DFT results

Rb3LuBr5Cl (P1)
functional: DFT-r2SCAN
mean Br NN distance: 2.753 Å

H2InIBr4 (#1)
functional: r2SCAN+D3(BJ)
mean Br NN distance: 2.092 Å

KRb3Br3ClF4 (#38)
functional: DFT-r2SCAN
mean Br NN distance: 2.328 Å

Sc3Br2ClI6 (#8)
functional: r2SCAN+D3(BJ)
mean Br NN distance: 2.419 Å
mean Cl NN distance: 2.270 Å

ordered SeIBr0.25Cl0.75 (#1)
functional: r2SCAN+D3(BJ)
mean Br NN distance: 2.941 Å

CsYIn2Br3Cl3 (#1)
functional: DFT-PBEsol
mean Br NN distance: 2.796 Å

RbGaBr3 (#12)
functional: DFT-r2SCAN
mean Br NN distance: 2.395 Å

Rb2ScInIBr5 (#1)
functional: DFT-r2SCAN
mean Br NN distance: 2.645 Å

K2CdBr4 (C2/m)
functional: DFT-HSE06
mean Br NN distance: 2.788 Å